DFT results

SevenNet-0 (machine-learned potential) gives ScAl2GaO6 (R3, #146) a Debye temperature from elastic wave velocities of 714.2 K.
PBE+D3(BJ) predicts that a sheet of BiSbTe3 (P21/m) (1 layer) has a calculated E_g of 0.9 eV.
DFT (PBE) predicts that Sc2AlInO6 (R3, #146) has an atomic volume of 11 A^3/atom.
DFT-LDA predicts that a sheet of HfZr3Se8 (P-3m1) (2 layers) has an EA of 5.5 eV.
DFT (PBEsol) predicts that a Pt2Ga3(0001) slab (P-3m1, #164) (t_film = 5.2 Å) has a vacuum work function of 4.5 eV.
DFT-LDA gives a neutral native selenium interstitial (Se_i) in WMoS2Se2 (P3m1, #156) (periodic cell with 24 atoms) a calculated occupied-unoccupied gap of 0.000 eV.
DFT (PBE) gives a neutral Au vacancy (next to 9 Au and 3 Sn) in Au5Sn (R32) (24-atom cell, Au-rich) a defect formation energy of 0.2 eV.
PBE+D3(BJ) gives a 2D slab of tantalum diselenide (TaSe2) (P63/mmc, #194) (thickness 1 layer) a mean NN distance of 2.602 Å, a thickness between the outermost atoms of 3.364 Å and a unit cell dimension a of 3.438 Å.
Experiment gives the (110) surface of AlSb (F-43m) an ionisation energy of 5.22 eV (single crystal, (110) face, 2e+17 carriers per cm³, 300 K, p-type, photoemission threshold). r2SCAN meta-GGA predicts that a (110) slab of aluminum antimonide (AlSb) (F-43m, #216) (t_film = 11.0 Å) has an E_vac − E_VBM of 5.1 eV.
DFT (PBE) predicts that CSi11 (C2) has a directional harmonic mean hole mass ⟨1/m_h*⟩⁻¹ of 0.246 m_0.
PET-OMAD-S (machine-learned potential) predicts that AuTlGa (Imma) (remark: doubtful: the cell and its end members may not have kept one structure) has a ΔE_mix vs. I4/mcm AuTl2 and I4/mcm AuGa2 of 33.38 meV/atom.
DFT (PBEsol) predicts that the (101) surface of PtCuAl4 (P4/mmm) (13.4 Å film) has a surface energy σ of 1.4 J/m².
PBE+D3(BJ) predicts that a 2D slab of WSeTe (R3m, #160) (2-layer slab) (remark: doubtful) has an EA of 3.1 eV.
r2SCAN meta-GGA gives CdB2H8 (P42nm, #102) a formation energy from the elements of 0.0 eV atom⁻¹.
DFT (PBE) predicts that Be2ZnCd3Te6 (P1, #1) has a directional harmonic mean hole mass ⟨1/m_h*⟩⁻¹ of 0.241 m_0.
DFT (PBE) predicts that the (100) surface of Cu3Al (Pmmn) (8.5 Å film) has a surface energy σ of 1.3 J/m².